DFT results

Calculations on a neutral Se atom on Ge's site in hydrogen-terminated Ge(111) surface (1.25 nm² simulation cell) with r2SCAN+rVV10 (remark: this method missed its lab check; includes a rearrangement of the surface) yield an energy of segregation from the 8th to the 2nd atomic layer (negative when favoured) of -0.58 eV and a 8th-to-3rd-layer segregation energy (negative if favourable) of 0.04 eV.